Q: What does r2SCAN meta-GGA give for Y4Rh3Si (Pmm2)?
A: The atomic volume is 21.5 Å3/atom.

Task: estimate the r2SCAN meta-GGA result for YAl2CmO6 (Imm2).
Answer: atomic volume 10.4 Å3/atom

Task: estimate the r2SCAN meta-GGA result for Rh3Pt8Cu2 (P-1).
Answer: atomic volume 14.4 Å3/atom

Q: What does r2SCAN+U give for Mo2O2(PO4)(P2O7) (C2/c)?
A: The atomic volume is 15.7 Å3/atom.

Task: estimate the r2SCAN meta-GGA result for Ta5VMo6 (Immm).
Answer: atomic volume 16.3 Å3/atom

Task: estimate the r2SCAN meta-GGA result for Li2AgPbF8 (Cmmm).
Answer: atomic volume 12.7 Å3/atom

Task: estimate the r2SCAN meta-GGA result for ScInSn2 (P4/mmm).
Answer: atomic volume 23.8 Å3/atom

Q: What does r2SCAN+rVV10 give for Na2TlSbSe4 (I-4m2)?
A: The atomic volume is 24.5 Å3/atom.

Task: estimate the r2SCAN meta-GGA result for ScMgGa2 (P4/mmm).
Answer: atomic volume 17.9 Å3/atom

Q: What does r2SCAN+rVV10 give for FrCmPo2 (R-3m)?
A: The atomic volume is 43.8 Å3/atom.

Q: What does r2SCAN meta-GGA give for Pb2RuF8 (C2/m)?
A: The atomic volume is 16.2 Å3/atom.

Q: What does r2SCAN+rVV10 give for CsNaSnBr6 (P312)?
A: The atomic volume is 39.4 Å3/atom.

Task: estimate the r2SCAN+rVV10 result for HAs2PO6 (P21/c).
Answer: atomic volume 13.4 Å3/atom

Task: estimate the r2SCAN meta-GGA result for Rb2NaTiOF5 (I4mm).
Answer: atomic volume 15.2 Å3/atom

Task: estimate the r2SCAN meta-GGA result for Mg2Pd5Sn (Pbam).
Answer: atomic volume 15.8 Å3/atom

Q: What does r2SCAN meta-GGA give for LaAg3P2S8 (C2/c)?
A: The atomic volume is 23.2 Å3/atom.

Task: estimate the r2SCAN meta-GGA result for TiTa8Nb2 (C2/m).
Answer: atomic volume 18.0 Å3/atom

Q: What does r2SCAN meta-GGA give for Zr4Pt2In5 (P2/m)?
A: The atomic volume is 21.4 Å3/atom.

Q: What does r2SCAN meta-GGA give for Na3Ag2HP4O14 (P-1)?
A: The atomic volume is 12.9 Å3/atom.

Task: estimate the r2SCAN meta-GGA result for ScZr2Ni4Si4 (Immm).
Answer: atomic volume 14.2 Å3/atom

Task: estimate the r2SCAN meta-GGA result for RbNbWO6 (Imma).
Answer: atomic volume 15.5 Å3/atom

Q: What does r2SCAN meta-GGA give for LaMoAsO (P4/nmm)?
A: The atomic volume is 18.8 Å3/atom.

Q: What does r2SCAN meta-GGA give for La2RhIrIn4 (Amm2)?
A: The atomic volume is 23.3 Å3/atom.

Q: What does r2SCAN meta-GGA give for TiNiB3 (Cmcm)?
A: The atomic volume is 8.3 Å3/atom.

Q: What does r2SCAN meta-GGA give for Nb4GeC2As (P-6m2)?
A: The atomic volume is 14.4 Å3/atom.

Q: What does r2SCAN+U give for Gd2MnSbO7 (Imma)?
A: The atomic volume is 12.5 Å3/atom.

Task: estimate the r2SCAN+rVV10 result for SrCaPd (P21/m).
Answer: atomic volume 33.8 Å3/atom

Task: estimate the r2SCAN+U+rVV10 result for C2H6NiO6 (P21/c).
Answer: atomic volume 8.9 Å3/atom

Task: estimate the r2SCAN+rVV10 result for C18H30Br2N6O8 (P-1).
Answer: atomic volume 8.9 Å3/atom

Task: estimate the r2SCAN meta-GGA result for Cu14AlSi (Amm2).
Answer: atomic volume 11.7 Å3/atom

Q: What does r2SCAN meta-GGA give for RbCuBeSe2 (Cmme)?
A: The atomic volume is 23.9 Å3/atom.

Q: What does r2SCAN+rVV10 give for Rb2TcBr6 (Fm-3m)?
A: The atomic volume is 31.3 Å3/atom.